DFT-PBEsol run on Hf2LiGa in Fm-3m finished: second-order elastic constant C44 = 76.68 GPa, ħω_p (directional average) = 3.448 eV, mean ρ_0 × λ over crystal directions = 18.06 10⁻¹⁶ Ω m², ν (Hill average) = 0.330
DFT-PBEsol run on TiCdK₂O₄ in #82 (remark: without LO-TO splitting) finished: highest optical phonon frequency at Γ = 747 cm-1
DFT-r2SCAN run on Ir2PtNi in Pmmm finished: atomic volume = 13.7 Å³ per atom
DFT-HSE06 run on Ni₃CoSi₈ in #221, uniaxial [110] strain of -1.5% finished: calculated energy gap = 0.00 eV
MACE-MPA-0 (machine-learned potential) run on AlInTi₂ in #119 (remark: without LO-TO splitting) finished: highest optical phonon frequency at Γ = 210 cm-1
DFT-r2SCAN run on SnIn₃Sr₂ in #8 finished: room-temperature resistivity = 74.5 μΩ cm
DFT (LDA) run on CsKPdGe2 in P-6m2 (remark: without LO-TO splitting) finished: highest optical phonon frequency at Γ = 389 cm-1
SevenNet-0 (machine-learned potential) run on Ir₇W in #225 finished: B_0 = 324 GPa
SevenNet-l3i5 (machine-learned potential) run on HgCd₂MgO₄ in #65 finished: ΔH_f = -1.17 eV atom⁻¹
r2SCAN+rVV10 run on ThCr2Si2-type Co₂SrSi₂ in #139, -1% (001) biaxial strain finished: atomic volume = 16.2 Å³ per atom
DFT-HSE06 run on Ag2ZnSnS4 in I-42m, +1% biaxial strain in the (110) plane finished: out-of-plane strain ε_⊥ for the (110) orientation = -0.803 %
DFT-PBEsol run on GaCuTeSe in #9 (remark: doubtful: the gap is so narrow that the bands may be inverted) finished: reciprocal of the direction-averaged inverse hole effective mass = 0.091 mₑ
DFT-r2SCAN run on Sc₆Si₂TeSe₃ in #5 finished: crystal density = 4.474 g/cc, avg. NN distance r_NN = 2.702 Å, a = 6.765 Å, lattice parameter b = 11.87 Å, lattice constant c = 6.761 Å, lattice angle β of the conventional cell = 109.3 deg
DFT-PBEsol run on SnSi₃Ge₆ in #8, pressurized to 2 GPa finished: atomic volume = 22.3 Å³ per atom
DFT-HSE06 run on Hg₃Zn₂STe₄ in #8 finished: atomic volume = 30.6 Å³ per atom
HISS run on Ag₃SO₄F in #215, pressurized to 16 GPa finished: calculated energy gap = 3.47 eV
DFT-HSE06 run on Mg₄TeSe₃ in #221 finished: calculated energy gap = 2.00 eV
r2SCAN+rVV10 run on WTaSe₃Te in #156, +3% (0001) biaxial strain (remark: without LO-TO splitting) finished: highest optical phonon frequency at Γ = 280 cm-1
DFT-r2SCAN run on Mg3Nb2O8 in R-3m finished: crystal density = 4.133 g/cc, avg. NN distance r_NN = 1.907 Å, a = 6.089 Å, lattice constant c = 14.52 Å, average nearest-neighbor distance at the 4-coordinate Nb site = 1.859 Å
r2SCAN+D3(BJ) run on O1-NiO₂ in #164, sheared by +1.2% between the [11̄00] and [0001] axes finished: min. optical phonon freq. at Γ (imag. as negative) = 532.2 cm-1
DFT-HSE06 run on Sr2PtZnN in P4/mmm finished: second-order elastic constant C33 = 229.4 GPa, second-order elastic constant C44 = 28.89 GPa, ν (Hill average) = 0.294, longitudinal wave velocity of the polycrystalline aggregate = 3.924 km s⁻¹, polycrystalline transverse sound velocity = 2.119 km s⁻¹, elastic-constant Debye temperature T_D = 248.6 K
DFT-PBEsol run on Sn₆S₅Te in #12 finished: atomic volume = 24.8 Å³ per atom
PET-OMAD-S+D3(BJ) (machine-learned potential) run on HgLiNaSiSe₄ in #82 finished: ΔH_f = -0.62 eV atom⁻¹
DFT-PBEsol run on AlZn₂ in #164 finished: room-temperature resistivity = 5.5 μΩ cm
DFT-r2SCAN run on Ta₂Cr₂C₃ in #12, +3% (010) biaxial strain finished: maximum first-shell Cr–neighbour separation r_max = 2.020 Å, out-of-plane strain ε_⊥ for the (010) orientation = -1.398 %
r2SCAN+SOC run on TiScP₂ in #141 finished: atomic volume = 17.0 Å³ per atom
DFT-PBEsol run on Al₅Ag in #1 (remark: without LO-TO splitting) finished: highest optical phonon frequency at Γ = 307 cm-1
HSE06+BSE run on Na₂H₂ClF₃ in #6 finished: E_B of the lowest-lying direct exciton = 1.533 eV, lowest bright exciton energy = 4.695 eV, refractive index n at 589 nm with electron-hole interaction = 1.481
DFT-PBEsol run on TiGeO₄ in #14 finished: min. optical phonon freq. at Γ (imag. as negative) = 38.41 cm-1, lattice thermal conductivity at 300 K, averaged over x, y and z = 7.036 W/m-K, Tr(κ_L)/3 at 300 K with zero isotopic mass variance = 7.086 W/m-K
DFT-r2SCAN run on Cd₃SSe₂ in #71 finished: atomic volume = 22.1 Å³ per atom
DFT-r2SCAN run on Cs3RbBr4 in Cmmm finished: low-frequency dielectric constant = 5.2
EAM (force field) run on W4Mo in Fmmm, +0.8% uniaxial strain along [010] finished: min. optical phonon freq. at Γ (imag. as negative) = 77.78 cm-1